formula; space group; system; functional; remark; result
Si(110) covered with hydrogen except at the reacting site; -; band of the antisymmetric Si-H stretch of SiH3 bonded to Ge (one mode per cell) at the reacting site after the step Si2H6(g) → SiH3* + SiH3* (at two bonded surface atoms (bare Si and bare Ge)), 1.3 nm² cell; r2SCAN+rVV10; the product may have lower forms; "average length of the bonds undergoing the stretching vibration 1.486 Å; Cartesian IFC between the bonded atoms in the bond direction 16.6 eV/Å²"
amorphous In-Ga-Zn oxide (In:Ga:Zn = 1:4:1); -; "In atom (bonded to 5 O; 3.62 Å from the defect) at an O vacancy holding one H (charge +1; as H on metal; the missing O was bonded to 1 In, 1 Ga and 1 Zn; nearest metals Ga at 1.9 Å, In at 2.1 Å, Zn at 2.2 Å, Ga at 3.5 Å and Zn at 3.6 Å)"; LAK on r2SCAN geometries; "such values missed their lab check, which had only other elements; a learned potential made the glass"; ¹¹⁵In C_Q 165 MHz
ring ligand loss from adsorbed Ni(cyclo[CCHCHCHCH]) to give Ni* and cyclo[CCHCHCHCH]* on the Al termination of NiAl(100); -; -; harmonic transition-state theory on r2SCAN+rVV10//rev-vdW-DF2; "the same calculation in rev-vdW-DF2 missed its lab check on barriers; the saddle has no imaginary mode on a rigid slab"; "log₁₀ of the forward rate constant k_f (s⁻¹) at 200 °C 6.7; log₁₀ of the forward rate constant k_f (s⁻¹) at 300 °C 7.9; log₁₀ of the forward rate constant k_f (s⁻¹) at 400 °C 8.7; log₁₀(k_−1/s⁻¹), reverse step, per site with θ = 1 for each reacting adsorbate, T = 300 °C 9.9"
C_i point defect near the interface of a-HfO2 on a-In3GaZn2O8; -; 0.9 Å into the amorphous In3GaZn2O8 from interface 2, bonded to 3 O at charge +4, bonded to 1 In + 2 O at charge +2, Fermi level at the VBM of amorphous In3GaZn2O8, against graphite; DFT (r2SCAN); "one site in one model; not converged with the cell's size; not checked against measurements"; E^f (q = +2) -0.32 eV
product complex of the gas-phase protolysis Cu(P(CH3)3)Cp + N2H4 → Cu(P(CH3)3)(NH2NH) + CpH; -; singlet; ωB97X-D3(BJ); -; "S_rel (298 K, 1 bar, separated reactants as zero) -167.1 J/(mol K); net charge of the first reactant fragment from Hirshfeld population analysis 0.35 e"
ScF3(100) surface at its five-coordinated site; -; reaction Sc* + 3 F* + H2O(g) → Sc vacancy + ScF2(OH)(g) + HF(g) at a top Sc atom (originally bonded to 5 F), 1.62 nm² cell; HSE06-D3(BJ)//r2SCAN+rVV10; "r2SCAN+rVV10 missed its lab check on which materials etch; includes a rearrangement of the surface; the vacancy's form may be peculiar to r2SCAN+rVV10"; overall reaction energy per atom removed 6.40 eV
C-doped monoclinic Hf0.5Zr0.5O2 (P21/c) with C on 3.12% of anion sites and charge-compensating vacancies on 3.12% of O sites; -; stress-free, one quasi-random Hf16Zr16C2O60 cell; HSE06 on r2SCAN+rVV10 geometries; not checked against measurements; calculated energy band gap (counting any defect levels) 3.67 eV
amorphous mixed oxide of indium, gallium and zinc in the atomic proportions 2:3:1; -; "Zn atom (bonded to 5 O; 3.49 Å from the defect) at interstitial H (charge -1; as a hydroxyl; nearest metals Ga at 2.6 Å, Ga at 2.6 Å, Ga at 2.8 Å, Ga at 3.4 Å and Zn at 3.4 Å)"; HSE06 on r2SCAN geometries; "such values missed their lab check; a learned potential made the glass; it may ionize in a larger cell; metals trap two of the electrons, and in HSE06 such forms are almost never as stable as charge +1"; ⁶⁷Zn NQCC (C_Q) 23.8 MHz
hydroxylated wurtzite ZnO(0001) (5.6 bridging OH nm⁻²); -; "reaction O-InEt2* + H2O → O-InEt(OH)* + C2H6 (co-reactant's ligand exchange; following O-H* + InEt3 → O-InEt2* + C2H6; the grafted In is bonded to one O and one OH of the surface), 1.08 nm² cell"; r2SCAN+rVV10; "the polar slab has an unscreened field; the saddle covers only a later part of the step"; lower-bound estimate of the transition structure's imaginary frequency 1152 cm-1
P adatom on Al(110); -; -; r2SCAN+rVV10; -; "distance to the closest Al atom at the transition state for the easiest surface hop 2.25 Å; h_TS of the easiest hop (zero at the clean surface's outermost atom) 1.26 Å; Hirshfeld spin moment (absolute value) of the diffusing adatom at the top of the lowest hopping barrier 0.00 Bohr magnetons"
HfSiO4; I41/amd; F on O's site next to Y on Hf's site, charge 0, atom: O with 1 Si at 1.61 Å, 1 Hf at 2.18 Å and 1 Y at 2.21 Å, 2.2 Å from the defect; r2SCAN ΔSCF; such values missed their lab check; "ΔE_B(O 1s) relative to the perfect crystal -0.37 eV; initial-state component of the oxygen 1s XPS chemical shift, referenced to the defect-free host -0.46 eV; screening contribution to the O 1s binding-energy shift with respect to the pristine crystal 0.09 eV"
F-terminated bixbyite In2O3(111) (3.4 F nm⁻²); -; ligand transfer F* + HBr → Br* + HF, which hands Br to a top In atom (originally bonded to 3 O and 3 F), 1.78 nm² cell; transition-state theory on HSE06-D3(BJ)//r2SCAN+rVV10; "r2SCAN+rVV10 missed its lab check on barriers; a barrierless path may exist"; "log10 of the rate in s⁻¹ at which a free site reacts over the barrier with the gas at 1 Torr, 150 °C 0.6; log10 of the rate in s⁻¹ at which a free site reacts over the barrier with the gas at 1 Torr, 250 °C 0.9; log10 of the rate in s⁻¹ at which a free site reacts over the barrier with the gas at 1 Torr, 350 °C 1.1"